DFT results

With DFT-r2SCAN, we obtain for Nd2O2(CN2) (space group P-3m1) a mass per unit volume of 5.45 g/cm3 and an energy relative to competing phases of -70 meV/atom. With DFT-r2SCAN, we obtain for monoclinic zinc pyroarsenate (Zn₂As₂O₇) (space group C2/c, no. 15) a net magnetization of 0.00 Bohr magnetons per atom. Calculations on Heusler Co₂MnGe (331) with DFT-r2SCAN yield a surface energy σ of 2.27 J m-2. Calculations on a (101̄)-oriented surface of monoclinic Zr₂TaC₂ (zirconium tantalum carbide) (space group C2/c, no. 15) with DFT-r2SCAN yield a surface energy σ of 1.99 J m-2. With r2SCAN+rVV10, we obtain for tetragonal ordered CdGe₀.₅Si₀.₅As₂ (116) (space group I4̄, no. 82) a surface energy σ of 0.82 J m-2. Calculations on AlSiCN (space group P3m1) with r2SCAN+rVV10 yield a G of 157 GPa and an elastic modulus of 380 GPa. Calculations on rhombohedral Sc₄GeS₃ (space group R3̄m, no. 166) with DFT-r2SCAN yield an atomic volume of 18.6 A^3/atom. With DFT-r2SCAN, we obtain for scheelite-type neodymium orthoarsenate a K0 of 149 GPa.